Computed values

tetragonal ordered CsBr₀.₅Cl₀.₅ in P4/mmm, #123 | revPBE+D3 | E_mix (ref. CsBr and CsCl, both Pm3̄m) 11.04 meV/atom